| formula | symmetry | functional | result |
|---|---|---|---|
| tetragonal Al4 Ca2 Ga3 Pd1 | #115 | DFT-r2SCAN | states at the Fermi level per eV per atom of its element (Ca 3d) 0.27; states at the Fermi level per eV per atom of its element (Pd 4d) 0.20; states at the Fermi level per eV per atom of its element (Ga 4s) 0.020; states at the Fermi level per eV per atom of its element (Ga 4p) 0.23; states at the Fermi level per eV per atom of its element (Al 3p) 0.22 |
| tetragonal Pd2 Rh1 V2 | #139 | DFT-r2SCAN | states at the Fermi level per eV per atom of its element (V 3d) 0.85; states at the Fermi level per eV per atom of its element (Rh 4d) 0.19; states at the Fermi level per eV per atom of its element (Pd 4d) 0.24 |
| rhombohedral Ca1 Mg17 Y1 | #160 | DFT-r2SCAN | states at the Fermi level per eV per atom of its element (Ca 3d) 0.85; states at the Fermi level per eV per atom of its element (Y 4d) 1.37 |
| Sr3Ni4Zn2 | C2/m | DFT-r2SCAN | states at the Fermi level per eV per atom of its element (Sr 4d) 0.37; states at the Fermi level per eV per atom of its element (Ni 3d) 0.50; states at the Fermi level per eV per atom of its element (Zn 3d) 0.013 |
| Cu4AgBi | F-43m | DFT-r2SCAN | states at the Fermi level per eV per atom of its element (Cu 3d) 0.054; states at the Fermi level per eV per atom of its element (Ag 4d) 0.028; states at the Fermi level per eV per atom of its element (Bi 6s) 0.018; states at the Fermi level per eV per atom of its element (Bi 6p) 0.27 |
| hexagonal Mg1 Nd1 Pt1 | #189 | DFT-r2SCAN | states at the Fermi level per eV per atom of its element (Nd 5d) 1.33; states at the Fermi level per eV per atom of its element (Pt 5d) 0.19 |
| monoclinic Ag2 Al3 Zn2 | #12 | DFT-r2SCAN | states at the Fermi level per eV per atom of its element (Ag 4d) 0.048; states at the Fermi level per eV per atom of its element (Zn 3d) 0.009; states at the Fermi level per eV per atom of its element (Al 3p) 0.27 |
| orthorhombic Br6 Na1 O2 W2 | #44 | r2SCAN+U+rVV10 | states at the Fermi level per eV per atom of its element (W 5d) 0.33; states at the Fermi level per eV per atom of its element (O 2p) 0.083; states at the Fermi level per eV per atom of its element (Br 4p) 0.038 |